clean (110)-oriented RuAl surface, As atom (bonded to 3 H, and to Ru of the surface) of intact adsorbed AsH3, coverage 1.00 per nm² / r2SCAN+rVV10 (remark: at best metastable, as a reacted form is lower) / bond length As-H 1.51 Å / bond length As-Ru (to the surface) 2.42 Å / height above the adsorbate-free surface's top heavy atom 2.5 Å
heavily doped InP (F-43m) with 3.12% substitution of In by C ([C] = 6.1×10²⁰ cm⁻³), periodic array of neutral dopants, at the undoped r2SCAN+rVV10 lattice, site symmetry 3m, no spin-orbit coupling / TASK on r2SCAN geometries (remark: not checked against measurements; another form is close in energy, and other methods may prefer it; one dopant per cell can't show mixed charge states) / number of free carriers per dopant in the host's bands 0.00
pair of neutral Mg and Al atoms in vacuum, lowest electronic state found, classical scattering by the repulsive part of the potential, by centre-of-mass energy / scalar-relativistic ωB97M-V (remark: not checked against measurements) / momentum-transfer cross section (at 100 eV) 2.47 Å² / momentum-transfer cross section (at 300 eV) 1.36 Å² / momentum-transfer cross section (at 1000 eV) 0.569 Å² / momentum-transfer cross section (at 3000 eV) 0.225 Å²
HCOOH* → HCOO* + H* on ethylbenzene-precovered Mo(110) (1.7 molecules/nm²), 1.75 nm² cell, PhEt: ethylbenzene / rev-vdW-DF2 (remark: this method missed its lab check on clean surfaces' barriers; the search may have missed a lower arrangement of the layer; any barrier to entering the layer is left out) / energy of the transition state relative to the gas-phase reactant -1.14 eV